Sr2Cu3O5 [Cmmm], (100) surface, 7.8 Å film; HISS; density of states within about 0.2 eV of the Fermi energy: 0.332 states/eV per atom
tetragonal TaIr2Cu [I4/mmm], (100) surface, d_slab = 7.9 Å; r2SCAN (remark: doubtful); density of states within about 0.2 eV of the Fermi energy: 0.695 states/eV per atom
Sc4IrBi2 [I4/mcm], (101) surface, 12.3 Å film; SOGGA; density of states within about 0.2 eV of the Fermi energy: 0.696 states/eV per atom
rhombohedral Ba2AuCu [R3m], (11-20) surface, d_slab = 9.1 Å; r2SCAN+D4; density of states within about 0.2 eV of the Fermi energy: 0.624 states/eV per atom
monoclinic Ti2Se3 [P21/m], (010) surface, d_slab = 3.5 Å; PBEsol; density of states within about 0.2 eV of the Fermi energy: 0.995 states/eV per atom
tetragonal CoGe2 [I4/mcm]; BLYP; density of states within about 0.2 eV of the Fermi energy: 0.434 states/eV per atom
tetragonal ordered Mg0.5Zn0.5Sc [P4/mmm]; PBEsol; density of states within about 0.2 eV of the Fermi energy: 1.013 states/eV per atom; Voigt–Reuss–Hill shear modulus: 32.33 GPa; E_Hill: 82.40 GPa; C11: 96.32 GPa; C12: 39.61 GPa; C13: 53.85 GPa
tetragonal Mn3Au4 [I4/mmm], (110) surface, d_slab = 7.0 Å; PBEsol (remark: not the ground state); density of states within about 0.2 eV of the Fermi energy: 0.574 states/eV per atom; near-E_F spin polarization: -39.38 %; maximum atom-resolved spin moment: 4.082 μB
orthorhombic Nb8Ir [Fmmm], (001) surface, d_slab = 13.7 Å; r2SCAN+SOC; density of states within about 0.2 eV of the Fermi energy: 0.903 states/eV per atom
trigonal Ca2Cu4SiGe [P-3m1]; r2SCAN-L; density of states within about 0.2 eV of the Fermi energy: 0.345 states/eV per atom
hexagonal WNi2 [P6/mmm], (10-10) surface, d_slab = 3.5 Å; LDA; density of states within about 0.2 eV of the Fermi energy: 1.590 states/eV per atom; near-E_F spin polarization: -20.37 %; maximum atom-resolved spin moment: 0.534 μB
orthorhombic Au3Cu2 [Immm], (001) surface, d_slab = 22.5 Å; r2SCAN; density of states within about 0.2 eV of the Fermi energy: 0.275 states/eV per atom
tetragonal ScRh4 [I4/m]; SCAN+rVV10; density of states within about 0.2 eV of the Fermi energy: 0.910 states/eV per atom
monoclinic Y2IrSi2 [C2/m], (010) surface, d_slab = 6.3 Å; PBEsol; density of states within about 0.2 eV of the Fermi energy: 0.827 states/eV per atom
tetragonal NbPd2Al3 [P4/mmm]; MS-PBEl; density of states within about 0.2 eV of the Fermi energy: 0.322 states/eV per atom
lacunar spinel V4GaSe8 [F-43m], (001) surface, d_slab = 15.1 Å; PBEsol; density of states within about 0.2 eV of the Fermi energy: 0.392 states/eV per atom; near-E_F spin polarization: 9.73 %; maximum atom-resolved spin moment: 1.307 μB
rhombohedral CaScSe2 [R-3m], (11-20) surface, d_slab = 3.9 Å; PBEsol; density of states within about 0.2 eV of the Fermi energy: 0.935 states/eV per atom
tetragonal Ti5Co3Al2 [P4/mmm]; PBEsol (remark: doubtful); density of states within about 0.2 eV of the Fermi energy: 0.949 states/eV per atom
IrNiCuAl, thin (110)-oriented layer, ca. 8 Å thick; LDA; density of states within about 0.2 eV of the Fermi energy: 0.708 states/eV per atom
monoclinic Ag4ZnIn2 [C2/m]; HSE06; density of states within about 0.2 eV of the Fermi energy: 0.259 states/eV per atom
NbAuAl [P-6m2], (11-20) surface, 10.9 Å film; HSE06; density of states within about 0.2 eV of the Fermi energy: 0.346 states/eV per atom
tetragonal YCoSi [P4/nmm], (100) surface, d_slab = 3.9 Å; LDA; density of states within about 0.2 eV of the Fermi energy: 0.797 states/eV per atom
NbMn2 [P63/mmc], (10-10) surface, 8.2 Å film; r2SCAN; density of states within about 0.2 eV of the Fermi energy: 1.365 states/eV per atom
rhombohedral NbCo2Ni [R-3m], (0001) surface, d_slab = 6.2 Å; PBEsol+SOC; density of states within about 0.2 eV of the Fermi energy: 1.122 states/eV per atom; maximum atom-resolved spin moment: 0.806 μB; largest absolute orbital contribution to an atom's magnetic moment: 0.034 μB